Calculated properties

When PdIr2Rh in R-3m is calculated with r²SCAN, the resistivity times mean free path along worst axis is 6.08 ×10⁻¹⁶ Ω m².

We ran r²SCAN on Ti3AgS6 in P-31c and found that its resistivity times mean free path along worst axis is 126 ×10⁻¹⁶ Ω m².